Calculated properties

PBEsol+DMFT predicts that CaLuRh₂ in Cmmm has a maximum dynamically screened moment of a d shell in the paramagnetic state of 0.000 μB, a largest instantaneous d-shell magnetic moment of 1.085 μB and a quasiparticle mass renormalization of 1.060.
PBEsol+DMFT gives Nb₂CuAl₃ in R3̄m a maximum dynamically screened moment of a d shell in the paramagnetic state of 0.083 μB and a largest instantaneous d-shell magnetic moment of 1.733 μB.
PBEsol+DMFT gives TiVInC in P3̄m1 a maximum dynamically screened moment of a d shell in the paramagnetic state of 0.224 μB, a largest instantaneous d-shell magnetic moment of 1.829 μB and a quasiparticle mass renormalization of 1.237.
PBEsol+DMFT predicts that Ti₃Rh in Pm3̄n has a maximum dynamically screened moment of a d shell in the paramagnetic state of 0.225 μB, a largest instantaneous d-shell magnetic moment of 1.643 μB and a quasiparticle mass renormalization of 1.220.
PBEsol+DMFT gives HfMo₂NbN₄ in Pmm2 a maximum dynamically screened moment of a d shell in the paramagnetic state of 0.125 μB, a largest instantaneous d-shell magnetic moment of 1.670 μB and a quasiparticle mass renormalization of 1.121.
PBEsol+DMFT gives MnAuGa in P6₃/mmc a maximum dynamically screened moment of a d shell in the paramagnetic state of 3.526 μB and a largest instantaneous d-shell magnetic moment of 3.667 μB.
PBEsol+DMFT predicts that cubic double perovskite Sr₂MnTeO₆ (remark: not the ground state) has a maximum dynamically screened moment of a d shell in the paramagnetic state of 4.766 μB and a largest instantaneous d-shell magnetic moment of 4.791 μB.
PBEsol+DMFT gives MnNi in P4/mmm (at the lattice parameters of MnCu) a maximum dynamically screened moment of a d shell in the paramagnetic state of 3.561 μB and a largest instantaneous d-shell magnetic moment of 3.713 μB.
PBEsol+DMFT gives Sc2Co3Ir in R-3m a maximum dynamically screened moment of a d shell in the paramagnetic state of 0.306 μB, a largest instantaneous d-shell magnetic moment of 1.485 μB and a quasiparticle mass renormalization of 1.452.
PBEsol+DMFT predicts that YNi4Al in Cmmm has a maximum dynamically screened moment of a d shell in the paramagnetic state of 0.070 μB, a largest instantaneous d-shell magnetic moment of 1.006 μB and a quasiparticle mass renormalization of 1.337.
PBEsol+DMFT predicts that AgTaNbMo₃ in Cmm2 has a maximum dynamically screened moment of a d shell in the paramagnetic state of 0.161 μB, a largest instantaneous d-shell magnetic moment of 1.793 μB and a quasiparticle mass renormalization of 1.105.
PBEsol+DMFT gives NbW₂Ir₃ in P4/mmm a maximum dynamically screened moment of a d shell in the paramagnetic state of 0.094 μB, a largest instantaneous d-shell magnetic moment of 1.712 μB and a quasiparticle mass renormalization of 1.024.
PBEsol+DMFT gives CaRhZn₂ in R3m (at the lattice parameters of CaAgZn₂) a maximum dynamically screened moment of a d shell in the paramagnetic state of 0.040 μB, a largest instantaneous d-shell magnetic moment of 0.944 μB and a quasiparticle mass renormalization of 1.037.
PBEsol+DMFT predicts that GeCu₂O₄ in C2/c has a maximum dynamically screened moment of a d shell in the paramagnetic state of 0.856 μB and a largest instantaneous d-shell magnetic moment of 0.939 μB.
PBEsol+DMFT predicts that MgNi2Sb in Fm-3m has a maximum dynamically screened moment of a d shell in the paramagnetic state of 0.045 μB, a largest instantaneous d-shell magnetic moment of 0.865 μB and a quasiparticle mass renormalization of 1.204.
PBEsol+DMFT predicts that NbS in P6̄m2 has a maximum dynamically screened moment of a d shell in the paramagnetic state of 0.107 μB, a largest instantaneous d-shell magnetic moment of 1.713 μB and a quasiparticle mass renormalization of 1.112.
PBEsol+DMFT gives YRuSi in P4/nmm a maximum dynamically screened moment of a d shell in the paramagnetic state of 0.059 μB, a largest instantaneous d-shell magnetic moment of 1.428 μB and a quasiparticle mass renormalization of 1.044.
PBEsol+DMFT gives FeC4O4 in Ibam (on the lattice of RuC4O4) a maximum dynamically screened moment of a d shell in the paramagnetic state of 0.055 μB and a largest instantaneous d-shell magnetic moment of 1.511 μB.
PBEsol+DMFT gives WTi₃C₄ in Amm2 a maximum dynamically screened moment of a d shell in the paramagnetic state of 0.026 μB, a largest instantaneous d-shell magnetic moment of 1.476 μB and a quasiparticle mass renormalization of 1.061.
PBEsol+DMFT predicts that NbMo₂Si₆ in C222 ((001) in-plane biaxial strain of -2%) has a maximum dynamically screened moment of a d shell in the paramagnetic state of 0.096 μB, a largest instantaneous d-shell magnetic moment of 1.697 μB and a quasiparticle mass renormalization of 1.086.
PBEsol+DMFT predicts that SrVNiAs₂ in I4̄m2 has a maximum dynamically screened moment of a d shell in the paramagnetic state of 0.957 μB, a largest instantaneous d-shell magnetic moment of 2.106 μB and a quasiparticle mass renormalization of 1.888.
PBEsol+DMFT predicts that Rh2CoAl4 in R-3m has a maximum dynamically screened moment of a d shell in the paramagnetic state of 0.222 μB, a largest instantaneous d-shell magnetic moment of 1.365 μB and a quasiparticle mass renormalization of 1.225.
PBEsol+DMFT gives TaPtRhZn in I4̄m2 a maximum dynamically screened moment of a d shell in the paramagnetic state of 0.033 μB, a largest instantaneous d-shell magnetic moment of 1.190 μB and a quasiparticle mass renormalization of 1.027.
PBEsol+DMFT predicts that Nb₂Se₅ in C2/c has a maximum dynamically screened moment of a d shell in the paramagnetic state of 0.064 μB, a largest instantaneous d-shell magnetic moment of 1.699 μB and a quasiparticle mass renormalization of 1.090.
PBEsol+DMFT predicts that TaZr₃Ti₂N₆ in P3̄m1 has a maximum dynamically screened moment of a d shell in the paramagnetic state of 0.098 μB, a largest instantaneous d-shell magnetic moment of 1.413 μB and a quasiparticle mass renormalization of 1.079.
PBEsol+DMFT predicts that BaNiZnAs₂ in I4̄m2 has a maximum dynamically screened moment of a d shell in the paramagnetic state of 0.155 μB, a largest instantaneous d-shell magnetic moment of 1.012 μB and a quasiparticle mass renormalization of 1.360.
PBEsol+DMFT predicts that CrN₂ in P6̄m2 has a maximum dynamically screened moment of a d shell in the paramagnetic state of 0.000 μB and a largest instantaneous d-shell magnetic moment of 1.815 μB.
PBEsol+DMFT predicts that MoP₂ in Fd3̄m has a maximum dynamically screened moment of a d shell in the paramagnetic state of 0.114 μB, a largest instantaneous d-shell magnetic moment of 1.745 μB and a quasiparticle mass renormalization of 1.072.
PBEsol+DMFT predicts that V5Fe in P4/mmm has a maximum dynamically screened moment of a d shell in the paramagnetic state of 0.238 μB, a largest instantaneous d-shell magnetic moment of 1.893 μB and a quasiparticle mass renormalization of 1.310.
PBEsol+DMFT predicts that Zr₄Ru in I4/m has a maximum dynamically screened moment of a d shell in the paramagnetic state of 0.076 μB, a largest instantaneous d-shell magnetic moment of 1.482 μB and a quasiparticle mass renormalization of 1.019.
PBEsol+DMFT gives SrPd₂GaP in I4mm a maximum dynamically screened moment of a d shell in the paramagnetic state of 0.015 μB, a largest instantaneous d-shell magnetic moment of 0.692 μB and a quasiparticle mass renormalization of 1.014.
PBEsol+DMFT gives Zn₃CoN in P4/mmm a maximum dynamically screened moment of a d shell in the paramagnetic state of 0.356 μB, a largest instantaneous d-shell magnetic moment of 1.438 μB and a quasiparticle mass renormalization of 1.535.